Computed values

We ran r2SCAN+rVV10 on a 3-atom Nb cluster on monolayer MoS2 (unreacted with the surface) (remark: this method missed its lab check; rests on an intact structure that is metastable against reacting with the surface) and found that its energy of the heaped or upright form less the flat-lying form is 2.00 eV. We ran RPBE on Ag_4 on NH-terminated TiN(111), NH filling every site of the next N layer (unreacted with the surface) (remark: the same calculation in r2SCAN+rVV10 missed its lab check; a larger cell may hold a lower, longer shape; an idealized termination) and found that its energy of the heaped or upright form less the flat-lying form is -0.06 eV.